formula	space group	case	functional	remark	result
SbGaO$_{2}$Se	P4mm, no. 99	+1.5% equibiaxial strain in (001)	MACE-MPA-0 (machine-learned potential)	-	volume 17 Å³/atom
C$_{2}$H$_{6}$O$_{6}$	P2$_{1}$/c, no. 14	pressurized to 3 GPa	r2SCAN+D3(BJ)	doubtful	hole mass (harmonic mean over directions) 1.516 m_e
Cd$_{3}$Y$_{3}$AgCuZn	P$\bar{6}$, no. 174	-	PET-OMat-S (machine-learned potential)	-	shear modulus (Hill average) 27.28 GPa; Young's modulus (Hill average) 72.17 GPa; elastic constant C11 98.99 GPa; elastic constant C12 45.17 GPa; elastic constant C13 58.88 GPa; elastic constant C33 86.72 GPa
MgCoAl$_{4}$O$_{8}$	F$\bar{4}$3m, no. 216	-	hybrid DFT (HSE06)	-	net moment 0.2 μB/atom
Sn$_{2}$N$_{2}$Se	P6$_{3}$/mmc, no. 194	-	SevenNet-l3i5 (machine-learned potential)	-	volume 16 Å³/atom
Au$_{4}$SrAs$_{2}$	R$\bar{3}$m, no. 166	-	hybrid DFT (HSE06)	-	calculated band gap 0.0 eV
Ga3B2SbN3As3	P31m	-	DFT (LDA)	doubtful: it includes the strain energy of another functional's geometry	energy of formation -0.1 eV/atom
PbZnS2	I-42d	-	PET-OMAD-S (machine-learned potential)	-	lowest optical phonon at the zone centre (negative if imaginary) 39.09 cm⁻¹